Simulation summary

Crystal  Symmetry  Case  Method  Remark  Relative decrease in lattice thermal conductivity κ_L at 300 K [%]  Increase in thermal resistivity at 300 K [m K/kW]
3C-SiC  F-43m  Re on Si's site, charge +1, 2 unpaired electrons, no free-carrier scattering, 1e20 defects/cm³  PBEsol (partly with r2SCAN force constants) + T-matrix and Boltzmann transport  the same calculation in r2SCAN missed its lab check on dopants that give free carriers; the defect's scattering is probably a little low; leaves out scattering by the defect's spin or reorientation  67  4.3
C  Fd-3m  Ru on C's site, charge +1, 1 unpaired electron, no free-carrier scattering, 1e20 defects/cm³  r2SCAN + T-matrix and Boltzmann transport  this method missed its lab check on dopants that give free carriers; leaves out scattering by the defect's spin or reorientation; rough, as its electronic state depends on the k-points; sensitive to a small gap between the defect's levels  80  1.7
indium gallium zinc oxide  R3m, rhombohedral  Co_Zn center, ordered model, charge +1, 4 unpaired electrons, no free-carrier scattering, 1e20 defects/cm³, averaged over directions  HSE06 (partly with r2SCAN force constants) + T-matrix and Boltzmann transport  the same calculation in r2SCAN missed its lab check on dopants that give free carriers; the defect's scattering is probably a little low; leaves out scattering by the defect's spin or reorientation; the change in the bonds probably reaches beyond the atoms calculated; the real, disordered material conducts heat much less well; probably a little high, from the phonon mesh  9.0  4.0
zinc telluride  F-43m, cubic  Mg_Zn center, neutral, 1e20 defects/cm³  HSE06 (partly with r2SCAN force constants) + T-matrix and Boltzmann transport  the same calculation in r2SCAN missed its lab check; the change in the bonds probably reaches beyond the atoms calculated  10  6.2